Within HSEsol, As substituting for Cu in NiAs-type SnCu (space group P63/mmc) (25% As) is found to have a density of states within about 0.4 eV of the Fermi level of 0.341 states/eV per atom.
Within DFT (LDA), the (10-11) surface of Fe2Co3 (space group R-3m) (8.5 Å film) (remark: not the ground state) is found to have a density of states within about 0.2 eV of the Fermi level of 1.236 states/eV per atom, a spin polarisation near the Fermi level of -44.47 % and a largest spin moment on one atom of 2.890 μB.
Ti substituting for Ca (20-fold site) in CaNi2Ga (space group C2/m) (1 in 9) was studied in BEEF-vdW (remark: doubtful: it includes the strain energy of another functional's geometry), where its substitution energy equals 1.26 eV.
Zr substituting for W (next to 4 Ag, 4 Al and 4 Cu) in W2Ag2CuAl3 (space group P4mm) (1 in 8) was studied in DFT (r2SCAN), where its density of states within about 0.4 eV of the Fermi level equals 0.569 states/eV per atom.
A neutral Ta vacancy in TaPtS2Se2 (space group P3m1) (24-atom cell) was studied in vdW-DF3-opt2, where its density of states within about 0.4 eV of the Fermi level equals 0.324 states/eV per atom.
the La3P2S(11-20) surface (space group P-3m1) (d_slab = 6.3 Å) was studied in DFT (r2SCAN), where its density of states within about 0.2 eV of the Fermi level equals 0.420 states/eV per atom.
the Hf2Co2Au(100) surface (space group P4/mbm) (d_slab = 10.4 Å) was studied in hybrid DFT (HSE06), where its density of states within about 0.2 eV of the Fermi level equals 0.749 states/eV per atom.
A tantalum substitutional on germanium (Ta_Ge) in chalcopyrite ZnGeAs2 (1 out of 8) was studied in hybrid DFT (HSE06) (remark: doubtful), where its calculated widest gap near the Fermi level equals 0.631 eV. In experiments on undoped ZnGeAs2 (chalcopyrite, I-42d), the band gap is 1.15 eV (at Γ).
Within r²SCAN+D3(BJ)-ATM, a germanium substitutional on niobium (Ge_Nb) in wolframite InNbO4 (1 out of 4) is found to have a substitution energy of 6.59 eV.
A chlorine substitutional on fluorine (Cl_F) in SrCrF4 (space group I4/mcm) (1 out of 16) was studied in revTPSS, where its net spin moment of the cell equals 16 μB and its largest spin moment on one atom equals 3.677 μB.
A thin film exposing the (10-10) face of La2Ir (thickness of about 11 Å, with substitution of the outermost La by Lu) was studied in DFT-PBEsol, where its work function equals 3.14 eV.
A freestanding sheet of Nb3TeCl7 (space group P-3m1) (2-layer stack) was studied in HSE06+D3(BJ), where its electron affinity equals 4.12 eV.